Relaxed structures from a DFT study of these cases:
- a Si dangling bond (backed by three Si, a model of the Pb1 centre) with added S near the interface of Si4O5N2 on Si(001)
- a Si dangling bond (backed by three Si, a model of the Pb1 centre) near the interface of Si4O5N2 on Si(001)

They can include metastable forms and reference structures, such as a clean host or a free molecule. Learned potentials proposed many of the starting structures, and made any amorphous part.

A periodic cell (H5N22O54SSi154, net moment 1 μB), relaxed in HSE06:
236
Lattice="11.5491 0 0 0 11.5491 0 -0.5436 -0.5228 28.8671" pbc="T T T"
O 10.852 7.133 0.129
S 1.504 8.954 0.162
O 0.391 0.037 0.375
O 3.323 11.476 0.387
Si 10.302 11.477 0.532
Si 9.29 3.833 0.57
O 5.283 6.017 0.624
Si 4.953 11.284 0.637
Si 2.203 3.573 0.664
Si 4.702 7.518 0.688
Si 5.192 3.287 0.829
Si 9.448 7.422 0.979
Si 1.858 11.501 1.165
Si 2.476 7.506 1.309
Si 9.544 1.812 1.85
O 5.741 8.121 1.78
Si 9.589 9.575 1.934
Si 5.505 5.21 2.073
Si 1.764 5.468 2.077
Si 5.506 1.473 2.153
Si 9.361 5.512 2.233
Si 1.86 1.925 2.304
Si 5.585 9.691 2.27
Si 1.777 9.528 2.365
Si 7.587 1.745 3.297
Si 11.35 1.885 3.434
Si 7.658 9.677 3.388
Si 3.66 5.553 3.513
Si 7.401 5.601 3.46
Si 11.372 5.557 3.455
Si 11.327 9.459 3.529
Si 3.731 1.749 3.658
Si 3.718 9.573 3.692
Si 7.507 7.632 4.706
Si 7.605 -0.054 4.832
Si 7.506 3.656 4.777
Si 3.693 7.525 4.847
Si 11.358 7.503 4.821
Si 11.374 11.46 4.786
Si 3.727 3.698 4.945
Si 11.371 3.711 4.893
Si 3.665 11.447 5.038
Si 9.409 7.543 6.145
Si 1.688 -0.113 6.242
Si 9.495 -0.093 6.205
Si 1.757 3.693 6.244
Si 9.418 3.708 6.2
Si 1.743 7.54 6.181
Si 5.636 7.576 6.171
Si 5.673 11.431 6.223
Si 5.658 3.687 6.252
Si 1.718 9.481 7.53
Si 9.453 9.489 7.516
Si 1.738 1.781 7.607
Si 5.636 1.768 7.605
Si 9.465 1.797 7.592
Si 1.753 5.639 7.58
Si 9.422 5.646 7.556
Si 5.653 5.653 7.559
Si 5.623 9.491 7.553
Si 3.687 1.757 8.924
Si 3.704 5.646 8.92
Si 11.363 5.644 8.93
Si 3.654 9.504 8.87
Si 7.544 9.498 8.912
Si 11.368 9.493 8.903
Si -0.167 1.783 8.963
Si 7.544 1.763 8.956
Si 7.536 5.649 8.958
Si -0.164 -0.157 10.314
Si 3.664 -0.163 10.286
Si 7.53 -0.156 10.327
Si -0.163 3.704 10.292
Si 3.692 3.685 10.258
Si 7.526 3.693 10.276
Si -0.165 7.598 10.275
Si 3.664 7.608 10.257
Si 7.538 7.597 10.288
Si 1.78 3.668 11.634
Si 5.603 3.691 11.627
Si 9.445 3.652 11.612
Si 9.471 7.618 11.631
Si 5.587 7.671 11.611
Si 1.77 -0.166 11.691
Si 5.569 -0.156 11.664
Si 9.465 -0.15 11.683
Si 1.753 7.57 11.657
Si 9.49 5.621 12.836
Si 5.541 5.701 12.84
Si 5.567 1.764 13.014
Si 1.762 5.596 12.96
Si 1.751 1.765 13.056
Si 9.449 1.769 13.051
Si 1.807 9.469 13.084
Si 5.618 9.53 13.115
Si 9.454 9.502 13.079
Si 7.521 5.779 14.029
Si -0.207 5.445 14.245
Si 3.701 5.677 14.303
Si -0.18 1.719 14.436
Si 7.485 1.728 14.376
Si 3.677 1.818 14.433
Si -0.149 9.426 14.403
Si 3.716 9.463 14.529
Si 7.559 9.632 14.516
Si 7.332 3.865 15.274
Si -0.122 7.366 15.528
Si 7.533 7.546 15.577
Si 3.614 3.813 15.738
Si -0.185 -0.225 15.806
Si 3.731 -0.094 15.813
Si -0.263 3.622 15.83
Si 3.741 7.471 15.866
Si 7.617 -0.007 16.056
Si 9.063 3.861 16.744
Si 5.626 4.448 16.786
Si 9.484 7.077 16.767
Si 5.788 6.798 16.939
Si 1.693 6.875 16.919
Si 1.745 0.193 17.02
H 1.728 1.692 17.017
Si 1.707 4.371 17.059
Si 5.57 -0.032 17.313
N 9.285 5.427 17.411
Si 9.678 -0.035 17.476
O 8.292 2.756 17.764
O 1.39 7.835 18.223
O 5.352 10.121 18.206
O 6.036 3.949 18.33
N 5.639 1.349 18.429
N 9.757 7.634 18.403
O 9.469 10.23 18.443
O 10.234 1.109 18.544
O 1.982 3.708 18.544
O 6.293 6.978 18.494
Si 6.894 2.598 18.598
Si 9.691 6.011 18.944
Si 1.841 -0.05 19.356
Si 9.383 8.939 19.411
O 11.122 5.451 19.455
N 3.555 -0.099 19.611
O 3.417 8.671 19.566
Si 4.423 9.947 19.55
Si 1.812 8.372 19.68
Si 4.532 1.325 19.794
N 1.041 1.488 19.945
Si 7.137 7.07 19.877
Si 10.867 1.312 20.044
Si 1.917 3.04 20.025
N 7.798 8.673 20.009
N 1.189 9.988 20.043
O 7.397 2.313 20.099
N 8.479 5.932 20.124
N 3.472 2.52 20.577
O 1.353 7.103 20.671
O 10.377 9.024 20.741
O 7.551 -0.301 20.823
Si 0.436 5.707 20.808
O 5.41 9.712 20.806
O 10.621 -0.017 20.918
O 10.145 2.479 20.912
H 6.134 6.847 20.922
O 1.318 4.302 20.96
Si 7.011 9.744 21.069
Si 7.038 1.188 21.232
Si -0.093 10.18 21.176
N 5.359 1.165 21.341
Si 9.006 5.648 21.729
N 10.743 5.878 22.02
H 2.899 0.501 22.085
Si 3.868 1.6 22.075
O 8.635 4.154 22.216
Si 9.247 2.666 22.272
O 7.977 1.664 22.454
O 8.067 6.678 22.557
O 7.302 9.258 22.597
O 0.55 10.335 22.667
Si 7.201 7.809 23.312
O 5.61 7.441 23.366
O 3.935 2.025 23.649
O 10.148 2.431 23.582
H 1.356 4.898 23.691
Si 10.944 6.184 23.708
O 10.755 7.773 24.019
Si 0.994 10.858 24.164
H 7.034 4.379 24.289
N 0.843 5.5 24.32
O 2.488 -0.071 24.378
O 9.637 5.55 24.447
O 3.196 8.061 24.362
O 0.017 0.51 24.603
Si 4.686 7.503 24.694
Si 3.566 1.026 24.921
Si 10.47 1.634 24.945
N 7.804 7.74 24.913
N 7.082 4.94 25.126
N 0.854 9.454 25.137
O 4.585 6.007 25.347
Si 8.352 6.075 25.288
Si 10.872 8.73 25.328
O 4.895 0.251 25.427
O 9.767 9.892 25.474
O 9.191 0.896 25.61
Si 2.175 8.48 25.575
N 5.357 8.601 25.839
O 11.012 2.72 25.996
Si 1.334 5.544 25.976
Si 7.039 8.817 26.041
N 7.256 10.539 26.05
O 3.032 1.946 26.141
Si 5.718 5.13 26.138
O 1.807 7.063 26.281
Si 8.885 11.002 26.273
O 2.466 4.46 26.383
O 2.956 9.395 26.639
Si 5.91 -0.093 26.661
O 10.827 7.818 26.652
N 5.09 3.666 26.787
N 8.821 6.102 26.915
Si 3.397 3.288 27.012
N -0.014 5.205 26.993
Si 4.431 9.094 27.187
O 6.457 1.289 27.307
Si -0.398 3.568 27.353
O 6.264 6.031 27.382
Si 10.412 6.432 27.391
O 7.448 8.354 27.547
Si 6.067 2.75 27.925
Si 7.604 6.765 27.925
N 5.083 10.529 27.894
O 9.226 11.016 27.863
O 0.724 2.82 28.227
O 4.311 7.877 28.231
O 9.881 3.54 28.318
O 7.422 3.428 28.484
N 3.192 3.019 28.737

A periodic cell (H5N22O54SSi154, charge -1), relaxed in HSE06:
236
Lattice="11.5491 0 0 0 11.5491 0 -0.5436 -0.5228 28.8671" pbc="T T T"
O 10.861 7.157 0.083
O 0.303 0.076 0.448
O 3.37 11.319 0.373
Si 10.238 11.459 0.547
Si 9.289 3.817 0.573
O 5.083 6.073 0.61
Si 2.197 3.526 0.68
Si 4.526 7.592 0.695
Si 4.982 11.254 0.652
Si 5.186 3.307 0.827
Si 9.47 7.419 0.969
Si 1.819 11.085 1
Si 2.253 7.805 1.178
Si 9.518 1.8 1.861
O 5.563 8.098 1.854
Si 5.438 5.273 2.033
Si 1.76 5.6 1.953
Si 9.616 9.555 1.958
Si 5.491 1.484 2.149
Si 1.873 1.69 2.154
Si 9.373 5.511 2.224
Si 5.581 9.679 2.322
Si 1.903 9.515 2.682
Si 7.568 1.749 3.297
Si 11.4 1.857 3.372
Si 7.379 5.614 3.41
Si 11.407 5.57 3.415
Si 7.672 9.646 3.397
Si 3.61 5.615 3.481
Si 3.68 1.75 3.616
Si 11.338 9.471 3.593
Si 3.824 9.635 3.896
Si 7.512 7.611 4.714
Si 7.603 -0.058 4.826
Si 11.358 -0.061 4.803
Si 7.49 3.673 4.751
Si 11.388 3.698 4.831
Si 11.351 7.49 4.833
Si 3.689 3.721 4.887
Si 3.724 7.526 4.905
Si 3.702 -0.006 5.127
Si 9.485 -0.079 6.214
Si 1.746 3.699 6.224
Si 5.63 3.704 6.214
Si 9.427 3.714 6.154
Si 1.742 7.545 6.191
Si 9.41 7.529 6.156
Si 5.662 7.555 6.208
Si 1.681 -0.094 6.254
Si 5.709 -0.08 6.271
Si 1.717 9.491 7.531
Si 9.45 9.491 7.511
Si 1.732 1.8 7.61
Si 5.653 1.812 7.618
Si 9.458 1.82 7.582
Si 1.753 5.637 7.577
Si 5.663 5.635 7.575
Si 9.426 5.629 7.553
Si 5.63 9.496 7.559
Si 3.688 1.768 8.919
Si 3.703 5.642 8.92
Si 11.364 5.641 8.928
Si 3.655 9.506 8.868
Si 7.548 9.501 8.915
Si 11.365 9.498 8.9
Si 7.553 1.794 8.967
Si 11.374 1.798 8.959
Si 7.547 5.632 8.967
Si 3.664 -0.157 10.278
Si -0.169 -0.148 10.307
Si 7.531 -0.145 10.32
Si -0.165 3.709 10.299
Si 3.692 3.687 10.262
Si 7.537 3.7 10.305
Si -0.167 7.599 10.269
Si 3.664 7.608 10.252
Si 7.541 7.593 10.283
Si 1.78 3.667 11.636
Si 5.602 3.691 11.634
Si 9.454 3.656 11.63
Si 9.472 7.617 11.628
Si 5.588 7.669 11.604
Si 1.768 -0.163 11.682
Si 5.569 -0.153 11.657
Si 9.463 -0.145 11.68
Si 1.752 7.569 11.652
Si 9.492 5.627 12.844
Si 5.54 5.703 12.841
Si 5.565 1.761 13.014
Si 1.761 5.597 12.958
Si 1.75 1.762 13.056
Si 9.45 1.767 13.057
Si 1.805 9.47 13.076
Si 5.618 9.53 13.106
Si 9.453 9.504 13.073
Si 7.52 5.779 14.03
Si -0.205 5.445 14.248
Si 3.7 5.676 14.3
Si -0.179 1.713 14.439
Si 7.483 1.723 14.375
Si 3.676 1.812 14.431
Si -0.149 9.424 14.397
Si 3.715 9.459 14.521
Si 7.557 9.63 14.51
Si 7.329 3.861 15.27
Si -0.122 7.366 15.528
Si 7.53 7.547 15.576
Si 3.613 3.81 15.733
Si -0.187 -0.232 15.805
Si 3.729 -0.101 15.81
Si -0.264 3.618 15.829
Si 3.739 7.469 15.862
Si 7.614 -0.013 16.054
Si 9.059 3.855 16.737
Si 5.623 4.442 16.782
Si 9.481 7.074 16.763
Si 5.785 6.793 16.935
Si 1.692 6.869 16.915
Si 1.743 0.182 17.017
H 1.727 1.681 17.017
Si 1.707 4.363 17.055
Si 5.567 -0.042 17.309
N 9.277 5.423 17.401
Si 9.674 -0.044 17.473
O 8.289 2.752 17.762
O 1.389 7.826 18.221
O 5.35 10.111 18.203
O 6.032 3.941 18.327
N 5.634 1.34 18.424
N 9.753 7.624 18.401
O 9.463 10.219 18.439
O 10.229 1.1 18.541
O 1.988 3.691 18.535
O 6.287 6.97 18.492
Si 6.89 2.589 18.594
Si 9.684 6 18.936
Si 1.839 -0.062 19.352
O 11.117 5.436 19.435
Si 9.38 8.929 19.408
Si 4.421 9.935 19.548
N 3.553 -0.111 19.606
O 3.415 8.659 19.564
Si 1.808 8.36 19.678
Si 4.529 1.314 19.791
N 1.038 1.476 19.938
Si 7.134 7.057 19.875
Si 10.864 1.301 20.041
Si 1.916 3.028 20.018
N 7.795 8.659 20.006
N 1.186 9.976 20.036
O 7.393 2.299 20.093
N 8.472 5.912 20.114
N 3.47 2.507 20.573
O 1.348 7.086 20.664
O 10.375 9.015 20.734
O 7.548 -0.315 20.819
Si 0.425 5.69 20.793
O 5.407 9.699 20.802
O 10.618 -0.03 20.91
O 10.141 2.466 20.908
O 1.316 4.293 20.94
H 6.128 6.834 20.916
Si 7.009 9.729 21.07
Si 7.036 1.175 21.228
Si -0.094 10.168 21.174
N 5.357 1.151 21.334
Si 9.001 5.631 21.722
N 10.735 5.863 21.999
H 2.896 0.486 22.075
Si 3.866 1.584 22.076
O 8.636 4.138 22.217
Si 9.249 2.649 22.275
O 7.974 1.65 22.448
O 8.056 6.661 22.542
O 7.301 9.241 22.593
O 0.56 10.331 22.654
Si 7.199 7.791 23.314
O 5.609 7.426 23.364
O 3.94 2.005 23.644
O 10.15 2.398 23.576
H 1.563 5.37 23.654
Si 10.93 6.214 23.685
O 10.708 7.825 23.872
Si 1.006 10.833 24.163
H 6.997 4.394 24.272
N 0.823 5.539 24.322
O 2.497 -0.09 24.369
O 9.646 5.57 24.448
O 3.19 8.028 24.354
O 0.024 0.481 24.6
Si 4.684 7.489 24.698
Si 3.571 1.008 24.925
Si 10.477 1.606 24.945
N 7.808 7.724 24.909
N 7.075 4.928 25.124
N 0.852 9.409 25.105
Si 10.852 8.706 25.238
O 4.587 5.988 25.338
Si 8.346 6.06 25.294
O 4.906 0.241 25.423
O 9.774 9.877 25.468
O 9.196 0.871 25.604
Si 2.178 8.456 25.587
N 5.362 8.582 25.836
O 11.012 2.693 25.992
Si 1.328 5.532 25.982
Si 7.039 8.802 26.037
N 7.257 10.523 26.027
O 3.03 1.926 26.135
Si 5.71 5.115 26.148
O 1.872 7.025 26.295
Si 8.883 10.979 26.273
O 2.458 4.433 26.36
O 10.783 7.673 26.452
O 2.989 9.429 26.572
Si 5.925 -0.098 26.661
N 5.083 3.648 26.782
N 8.793 6.05 26.925
Si 3.386 3.27 27.013
N -0.021 5.166 26.98
Si 4.437 9.112 27.18
O 6.472 1.29 27.294
Si -0.39 3.53 27.357
O 6.244 6.011 27.4
Si 10.395 6.389 27.354
O 7.458 8.331 27.535
Si 6.066 2.743 27.927
Si 7.591 6.743 27.935
N 5.117 10.528 27.894
O 9.18 10.99 27.865
O 0.736 2.788 28.215
O 4.323 7.921 28.243
O 9.885 3.507 28.319
O 7.423 3.427 28.481
S 0.864 8.643 28.641
N 3.186 2.996 28.729
